Simulation summary

SbAsSe3 in R3m was studied in r²SCAN+rVV10, where its bulk modulus equals 38 GPa. YbTa₂O₆ in Pnma was studied in DFT (r2SCAN), where its bulk modulus equals 157 GPa. Sr₃MoO₆ in P1 was studied in DFT (r2SCAN), where its bulk modulus equals 101 GPa. monoclinic AlNbO₄ in C2/m was studied in DFT (r2SCAN), where its bulk modulus equals 193 GPa. Within DFT-PBEsol, Y₄MgAg₃ in Im3̄m is found to have a bulk modulus of 67 GPa. Within DFT (r2SCAN), pyrite-type RuS₂ is found to have a bulk modulus of 183 GPa. Within r²SCAN+rVV10, ordered MgSe₀.₅S₀.₅ in P4̄m2 is found to have a bulk modulus of 56 GPa. ZrCuPS in P3m1 was studied in DFT (r2SCAN), where its bulk modulus equals 107 GPa. Sc₂VRu₃ in P6₃/mmc was studied in DFT (r2SCAN), where its bulk modulus equals 180 GPa. Within r²SCAN+rVV10, InAl₅Sb₆ in Cm is found to have a bulk modulus of 52 GPa. Within DFT (r2SCAN), Ti₃TaRe₄ in Im3̄m is found to have a bulk modulus of 259 GPa. Within DFT (r2SCAN), PtGeS in Pca2₁ is found to have a bulk modulus of 147 GPa. ScAl(BO3)2 in R-3 was studied in DFT (r2SCAN), where its bulk modulus equals 200 GPa. Within DFT (r2SCAN), La₃MnO₇ in Cmcm is found to have a bulk modulus of 123 GPa. Al₆Ge₅ in R3̄c was studied in DFT (r2SCAN), where its bulk modulus equals 74 GPa. Within r²SCAN+rVV10, Li₂ZnI₄ in Fd3̄m is found to have a bulk modulus of 25 GPa. Within DFT (r2SCAN), W2ReB2C2 in P63mc is found to have a bulk modulus of 382 GPa. Within DFT (r2SCAN), La₃BiS₆ in Pmn2₁ is found to have a bulk modulus of 70 GPa. TiAl₃B₈ in P6/mmm was studied in DFT (r2SCAN), where its bulk modulus equals 209 GPa. Within r²SCAN+rVV10, Sb₄O₄BrF₃ in P2₁/m is found to have a bulk modulus of 27 GPa. In₂TeSe₂ in I4₁md was studied in r²SCAN+rVV10, where its bulk modulus equals 18 GPa. Within DFT (r2SCAN), Be₂SnGeP₄ in P222₁ is found to have a bulk modulus of 84 GPa. Within DFT (r2SCAN), Ba₂FeO₄ in I4/mmm is found to have a bulk modulus of 99 GPa. ThSnS in P4/nmm was studied in r²SCAN+rVV10, where its bulk modulus equals 97 GPa.